DFT results

compound, symmetry, method, result
SrIn2SnO6, R3, PBEsol, "relative permittivity ε_r (electronic contribution, averaged over directions) 4.637; n_∞ (orientational average) 2.153"
lutetium oxyselenide, P-3m1, AM05, calculated E_gap 2.03 eV